DFT results

RPBE gives Pd2TlPb3 (Fmm2) an E_ads of OH (RPBE) of 0.39 eV and a ΔE_OH* − ΔE_OOH* calculated with RPBE of -3.24 eV.